Calculated properties

Cu2Sc2O5 (Pna21) | r2SCAN+U | incompressibility 156 GPa